Within r²SCAN, B3CsGeO7 (Pna2_1, #33) is found to have a rigidity modulus of 20 GPa and a Young's modulus (Y) of 50 GPa.
SrCa2Ga2Si2 (Immm) (pair: Ga Si) was studied in a learned potential, in random cells that it relaxed and DFT didn't, where its ordering energy ΔE_ord from a machine-learned interatomic potential, in cells optimised with that potential and not with DFT equals 34 meV atom⁻¹.